r2SCAN+rVV10 run on a shorted capacitor of wurtzite Al0.75Sc0.25N (0001) between Cr(111) electrodes, 8 cation planes thick, ordered alloy with zigzag chains of the rarer cation, bcc Cr strained to fit the film, abrupt single-domain model, at the interface that the polarization points toward (remark: not checked against measurements; the electrode is strained by up to 7.1%; an electrode reconstructed) finished: areal density of contacts from the film's N to the electrode's Cr = 5.6 per nm², shortest length of contacts from the film's N to the electrode's Cr = 2.07 Å, mean length of contacts from the film's N to the electrode's Cr = 2.15 Å, areal density of contacts from the film's Al to the electrode's Cr = 22.3 per nm², shortest length of contacts from the film's Al to the electrode's Cr = 2.47 Å, mean length of contacts from the film's Al to the electrode's Cr = 2.65 Å